Calculated properties

## GaN, complex formed by a nitrogen vacancy and magnesium replacing gallium
HSE06 hybrid DFT results
trap level Et − Ev (0/+2): 0.79 eV
trap depth Ec − Et (0/+2): 2.41 eV

## HgInAsSe (space group R3m), Mg on In's site
HSE06 hybrid DFT results
trap level Et − Ev (−1/0): 0.02 eV
trap depth Ec − Et (−1/0): 0.18 eV

## CaMgGe2O6 (space group C2/c), Al on Ge's site
r2SCAN with HSE06 band edges results
remark: further charges may be stable
trap level Et − Ev (0/+2): 0.65 eV
trap depth Ec − Et (0/+2): 4.52 eV
trap level Et − Ev (−1/0): 1.41 eV
trap depth Ec − Et (−1/0): 3.76 eV

## hexagonal CdS, cobalt replacing cadmium
r2SCAN+rVV10 with HSE06 band edges results
trap level Et − Ev (0/+1): 0.22 eV
trap depth Ec − Et (0/+1): 2.01 eV

## cubic InN, zirconium replacing indium
r2SCAN with HSE06 band edges results
remark: further charges may be stable; Its formation energy is below zero at every Fermi level, so either the crystal takes up this defect in bulk, or a competing phase that would limit it isn't listed
trap level Et − Ev (0/+1): 0.46 eV
trap depth Ec − Et (0/+1): 0.01 eV

## HgZn2Te3 (space group Cc, no. 9), lithium replacing mercury
r2SCAN+rVV10 with HSE06 band edges results
trap level Et − Ev (−1/0): 0.03 eV
trap depth Ec − Et (−1/0): 1.41 eV

## ordered CuIn0.5Ga0.5O2 (space group P-3m1, no. 164), fluorine replacing oxygen, crystallographic site 2d, x/a = 1/3, y/b = 2/3, z/c = 0.42
HSE06 hybrid DFT results
trap level Et − Ev (0/+1): 1.79 eV
trap depth Ec − Et (0/+1): 0.07 eV

## C10H12CdN4O4 (space group P-1, no. 2), hydrogen vacancy, Wyckoff 2i, at 0.32 0.55 0.2 in direct coordinates
HSE06 hybrid DFT results
trap level Et − Ev (0/+1): 2.73 eV
trap depth Ec − Et (0/+1): 2.20 eV
trap level Et − Ev (−1/0): 2.82 eV
trap depth Ec − Et (−1/0): 2.11 eV

## Ga7BN8 (space group Cm, no. 8), nitrogen antisite on the boron site
r2SCAN with HSE06 band edges results
trap level Et − Ev (+1/+2): 0.81 eV
trap depth Ec − Et (+1/+2): 2.58 eV
trap level Et − Ev (0/+1): 1.05 eV
trap depth Ec − Et (0/+1): 2.35 eV
trap level Et − Ev (−1/0): 2.09 eV
trap depth Ec − Et (−1/0): 1.31 eV

## CuInZrSe3 (space group Cmcm, no. 63), indium antisite on the copper site
r2SCAN with HSE06 band edges results
remark: further charges may be stable
trap level Et − Ev (+1/+2): 0.78 eV
trap depth Ec − Et (+1/+2): 0.01 eV
trap level Et − Ev (0/+1): 0.79 eV
trap depth Ec − Et (0/+1): 0.00 eV

## BaCaMgSbP (space group Cmc21), Ba vacancy
HSE06 hybrid DFT results
remark: further charges may be stable
trap level Et − Ev (0/+2): 0.11 eV
trap depth Ec − Et (0/+2): 1.18 eV
trap level Et − Ev (−2/0): 0.21 eV
trap depth Ec − Et (−2/0): 1.08 eV

## Ca2Ge (space group Pnma), Y on Ca's site, site 4c at 0.15 0.25 0.58
r2SCAN with HSE06 band edges results
trap level Et − Ev (0/+1): 0.73 eV
trap depth Ec − Et (0/+1): 0.01 eV